Calculated properties

DFT-HSE06 predicts that Ti2Ni3Cu3 in R32 has a density of states within about 0.4 eV of the Fermi level of 0.322 states/eV per atom.

r2SCAN+SOC gives aluminum at the zinc position in lanthanum platinum zinc silicide LaPt$_{2}$ZnSi in P4/nmm, No. 129 (doped with 12.5% aluminum) a density of states within about 0.4 eV of the Fermi level of 0.638 states/eV per atom.

vdW-DF3-opt1 gives CHf$_{6}$O$_{2}$ in P$\bar{3}$1m, No. 162 a density of states within about 0.4 eV of the Fermi level of 0.732 states/eV per atom.

DFT-HSE06 predicts that molybdenum at the niobium position in TiTa$_{6}$Nb$_{2}$ intermetallic in P$\bar{3}$m1, No. 164 (1-in-8 replacement) has a density of states within about 0.4 eV of the Fermi level of 1.043 states/eV per atom.